First-principles data

## Ti4N4SO [Cm], +4.5% shear strain between [100] and [010]
MACE-MPA-0+D3(BJ) (machine-learned potential) results
E(ε) − E(0): 1.520 meV per atom
shear stress τ: 0.650 GPa

## WMoTe4 [#187], under biaxial strain of +1.6% in the (0001) plane, other dimensions fixed
DFT-LDA results
calculated Eg (direct): 0.890 eV

## Nb3MoO8 [C222], +0.75% uniaxial strain along [001]
GGA-PBEsol results
volume per atom: 11 A^3/atom

## TiNbN2 [#123], -0.8% (001) biaxial strain
GGA-PBEsol results
N(E) within ~0.2 eV of EF: 0.449 states/eV per atom
average Fermi velocity: 7.999 10⁵ m/s
E(ε) − E(0): 3.068 meV per atom
mean in-plane stress σ∥ (positive = tensile): -6.006 GPa

## ZnSnO3 [#12]
GGA-PBEsol results
shortest O–neighbor distance in the first coordination shell: 1.914 angstrom
maximum first-shell O–neighbour separation r_max: 2.198 angstrom

## Ta2Nb2Si3Ge [#6]
DFT-LDA results
N(E) within ~0.2 eV of EF: 0.409 states/eV per atom

## Na2Mn2B2O7 [Cc]
r2SCAN meta-GGA results
net spin moment: 0.6 μ_B/atom

## AlB2-type TiB2 [#191]
GGA-PBE results
remark: without LO-TO splitting
ω_max(Γ): 884 cm⁻¹

## GaIn2As3 [#156]
optB88-vdW results
calculated bandgap: 0.0 eV

## cubic perovskite PbHfO3
SevenNet-l3i5 (machine-learned potential) results
relative energy vs. the Imma polymorph: 23.73 meV per atom

## calcite-type ZnCO3, +1.5% (0001) biaxial strain
GLLB-SC results
hole conductivity effective mass (directional harmonic mean): 1.935 m₀

## CaV4O8 [#166]
revPBE results
remark: doubtful: it includes the strain energy of another functional's geometry
ΔHf: -2.3 eV atom⁻¹